Simulation summary

## non-crystalline InGaZnO4, O atom (bonded to 2 In and 1 Ga; 1.74 Å from the defect) at interstitial H (charge +1; as a hydroxyl; nearest metals In at 2.5 Å, Ga at 2.6 Å, Ga at 2.7 Å, Zn at 2.7 Å and In at 3.0 Å)
DFT-r2SCAN results
remark: not checked against measurements; a learned potential made the glass; without the cell's charged background, about 0.2 eV higher per unit of positive charge; with the core hole its sign may differ
initial-state O 1s core-level binding energy shift relative to the O average in the defect-free film: 0.45 eV
initial-state O 1s core-level binding energy shift relative to the same atom in the defect-free structure: 0.37 eV